First-principles data

Within r2SCAN+D3(BJ), Cl substituting for Se (site 4 of 6) in HfTaSe3Te in Pm (1 in 12) is found to have a cell parameter a of 6.333 Å, a b-axis length of 3.643 Å, a unit cell dimension c of 12.76 Å, an average bond length at the dopant site (3 nearest neighbors) of 2.635 Å and a ΔV/V (per-atom volumes) of -0.347 %.
the (11-20) NbTiN2 surface in P-6m2 (film thickness 7.4 Å) was studied in DFT-PBE, where its E_vac − E_F equals 3.90 eV.
the (10-10) Ta2HfC3 surface in P-3m1 (film thickness 5.5 Å) was studied in DFT-PBEsol, where its surface energy γ equals 4.10 J m⁻².
Ti3HfO8 in C2/m was studied in DFT-PBEsol, where its mean separation ⟨d⟩ between titanium and its 6 closest neighbors equals 1.964 Å.